Calculated properties

compound	space group	case	method	remark	result
orthorhombic FeCuSn	Cmcm	-	HSEsol	-	average DOS within approximately ±0.4 eV of the Fermi level 0.245 states/eV per atom; maximum local spin moment 2.879 μB
BaRuPtO6	P312	-	TM	-	average DOS within approximately ±0.4 eV of the Fermi level 0.356 states/eV per atom; spin polarisation near the Fermi level 64.21 %; maximum local spin moment 1.341 μB
monoclinic ordered Ta0.5Nb0.5SiP	Pm	on the lattice of TaNbAs2P2	optB86b-vdW	doubtful: a control may not isolate what it is meant to, or may not be quite as described	average DOS within approximately ±0.4 eV of the Fermi level 0.474 states/eV per atom
Pd7Ni2Sn2Sb	P-3m1	at 12 GPa	DFT (PBEsol)	-	average DOS within approximately ±0.4 eV of the Fermi level 0.487 states/eV per atom
cubic Mo4Cr3WMn4Si4	P-43m	-	r2SCAN meta-GGA	-	average DOS within approximately ±0.4 eV of the Fermi level 0.885 states/eV per atom
monoclinic Mn4Fe8NiPd	C2	-	r2SCAN meta-GGA	doubtful: the result may owe much to the strain of another method's geometry	average DOS within approximately ±0.4 eV of the Fermi level 0.766 states/eV per atom; spin polarisation near the Fermi level -31.00 %; maximum local spin moment 3.356 μB
monoclinic Au3AlSbAs	P21/m	-	DFT (PBEsol)	-	average DOS within approximately ±0.4 eV of the Fermi level 0.392 states/eV per atom
V2FePt9	P4/mmm	-	r2SCAN+rVV10	-	average DOS within approximately ±0.4 eV of the Fermi level 0.867 states/eV per atom; spin polarisation near the Fermi level 27.02 %; maximum local spin moment 3.628 μB